PBEsol+D3(BJ) predicts that the (110) facet of cubic BAs (20.4 Å slab) has an electron affinity (EA) of 4.85 eV. LDA gives the (11-20) facet of ordered Sn0.5Ge0.25Si0.25 (space group R3m) (4.2 Å thick hydrogen-passivated film) an electron affinity (EA) of 3.47 eV. HSE06 predicts that the (111) facet of Ba2Si (space group Fm-3m) (9.3 Å slab) has an electron affinity (EA) of 1.69 eV. PBEsol predicts that the (010) surface of orthorhombic MgSiN2 (space group Pna21) (6.5 Å film) has an electron affinity (EA) of 2.78 eV.